## TiGeN$_{2}$O in Cm, +4.5% [001]/[010] shear strain
DFT (r2SCAN) results
orientationally averaged effective hole mass (harmonic average): 1.368 m0
E$_{strained}$ − E$_{unstrained}$: 2.491 meV per atom
tangential stress: 1.266 GPa

## Rb$_{2}$SnBrClI$_{4}$ in I4mm, constrained to the Cs$_{2}$SnBrClI$_{4}$ lattice
DFT (PBEsol) results
remark: doubtful: the gap is so narrow that the bands may be inverted
orientationally averaged effective hole mass (harmonic average): 0.744 m0

## SnGe$_{2}$SiO$_{8}$ in Cmm2
DFT (PBEsol) results
orientationally averaged effective hole mass (harmonic average): 1.351 m0

## BaSr$_{2}$Zn$_{3}$O$_{6}$ in C2
revPBE results
orientationally averaged effective hole mass (harmonic average): 1.918 m0

## La$_{3}$BiO$_{4}$Cl$_{4}$ in I4mm
vdW-DF-C09 results
orientationally averaged effective hole mass (harmonic average): 2.181 m0

## GaAlN2 in Pmn21, +1.6% biaxial strain in the (001) plane
DFT (PBE) results
orientationally averaged effective hole mass (harmonic average): 0.557 m0
E$_{strained}$ − E$_{unstrained}$: 7.144 meV per atom
average in-plane stress (σ$_{xx}$ + σ$_{yy}$)/2 (tensile > 0): 6.399 GPa

## Hf$_{3}$Si$_{3}$N$_{8}$ in P-6
DFT (PBE) results
orientationally averaged effective hole mass (harmonic average): 3.613 m0

## Al$_{3}$P$_{2}$As in Imm2
AM05 results
orientationally averaged effective hole mass (harmonic average): 0.310 m0

## MgZn$_{4}$S$_{4}$Se in R3m
DFT (PBEsol) results
orientationally averaged effective hole mass (harmonic average): 0.401 m0

## CaPdBr$_{6}$ in R-3
PW91 results
orientationally averaged effective hole mass (harmonic average): 2.947 m0

## HfSiC2 in R3m
TPSS results
remark: doubtful
orientationally averaged effective hole mass (harmonic average): 1.121 m0

## AlInO$_{3}$ in R-3c
SCAN results
orientationally averaged effective hole mass (harmonic average): 5.017 m0